DFT results

formula	symmetry	system	method	volume per atom [Å^3/atom]
PtMnO4	Cmmm	-	PET-OMat-S (machine-learned potential)	10.7
CdHgSTe	P3m1	+1% uniaxial strain along [0001]	DFT (PBE)	31.5